Calculated properties

r2SCAN predicts that Si solute in Pt at 450 K has a segregation energy at the most favorable site of -1.515 eV and a volume misfit of the solute atom of -2.887 Å³.